Computed values

stannous oxide (space group Pmn2_1, orthorhombic), sheet, 1 layer; rev-vdW-DF2; calculated direct band gap 2.923 eV [experimental value: bulk SnO (P4/nmm): smallest direct gap 2.27 eV]
CoNiSi4(101) surface (space group P4/mmm, tetragonal), 12.3 Å film; revPBE; electronic DOS in a window of about ±0.2 eV centered on the Fermi energy 0.259 states/eV per atom
TiAu2(001) surface (space group I4/mmm, tetragonal), 16.9 Å film; AM05; magnetic moment 0.11 μB/atom
Hf3ZrSe4Te4 (space group Cm, monoclinic); rSCAN (remark: doubtful: it includes the strain energy of another functional's geometry); E_form -1.25 eV atom⁻¹